[HSE06 on r2SCAN geometries] amorphous InGaZnO₄ (a-InGaZnO₄), O atom (bonded to 3 In and 1 Ga at 1.91 to 2.33 Å), pristine, quenched model 6 (remark: such values missed their lab check; a learned potential made the glass): ¹⁷O NMR quadrupolar coupling parameter C_Q = 2.52 MHz